{"compound": "Au2Zn4Ga intermetallic", "space_group": "C2/m, monoclinic", "method": "DFT (r2SCAN)", "DOS(E_F) [per eV per atom]": 0.24}
{"compound": "HfTiMnCo", "space_group": "P4mm", "method": "DFT (r2SCAN)", "DOS(E_F) [per eV per atom]": 0.28}
{"compound": "Mg10ZnIn6", "space_group": "P-31m", "method": "DFT (r2SCAN)", "DOS(E_F) [per eV per atom]": 0.41}
{"compound": "Zr2GaAl2 intermetallic", "space_group": "Fdd2, orthorhombic", "method": "DFT (r2SCAN)", "DOS(E_F) [per eV per atom]": 0.43}
{"compound": "barium aluminum germanide (BaAl3Ge2)", "space_group": "C2/m, monoclinic", "method": "DFT (r2SCAN)", "DOS(E_F) [per eV per atom]": 0.17}
{"compound": "yttrium iron nickel germanide (YFeNiGe2)", "space_group": "I-4m2, tetragonal", "method": "DFT (r2SCAN)", "DOS(E_F) [per eV per atom]": 0.61}
{"compound": "Zr4C2S", "space_group": "R-3m, rhombohedral", "method": "DFT (r2SCAN)", "DOS(E_F) [per eV per atom]": 0.37}
{"compound": "Ni3Au2Ga2 intermetallic", "space_group": "R-3m, rhombohedral", "method": "DFT (r2SCAN)", "DOS(E_F) [per eV per atom]": 0.54}
{"compound": "Zr4AuGa3 intermetallic", "space_group": "Pmm2, orthorhombic", "method": "DFT (r2SCAN)", "DOS(E_F) [per eV per atom]": 0.79}
{"compound": "ScTaRu2 intermetallic", "space_group": "P4/mmm, tetragonal", "method": "DFT (r2SCAN)", "DOS(E_F) [per eV per atom]": 0.18}
{"compound": "Sc3Rh4Bi", "space_group": "R-3m", "method": "DFT (r2SCAN)", "DOS(E_F) [per eV per atom]": 0.45}
{"compound": "Cr3RhIr4 intermetallic", "space_group": "I4/mmm, tetragonal", "method": "DFT (r2SCAN)", "DOS(E_F) [per eV per atom]": 0.73}
{"compound": "strontium nickel phosphide (SrNiP2)", "space_group": "Cmcm, orthorhombic", "method": "DFT (r2SCAN)", "DOS(E_F) [per eV per atom]": 0.33}
{"compound": "Zr4AgAuC2", "space_group": "Amm2", "method": "DFT (r2SCAN)", "DOS(E_F) [per eV per atom]": 0.62}
{"compound": "yttrium cobalt phosphide (YCo3P2)", "space_group": "C2/m, monoclinic", "method": "DFT (r2SCAN)", "DOS(E_F) [per eV per atom]": 0.37}
{"compound": "SrLaZn4 intermetallic", "space_group": "Pmmm, orthorhombic", "method": "DFT (r2SCAN)", "DOS(E_F) [per eV per atom]": 0.89}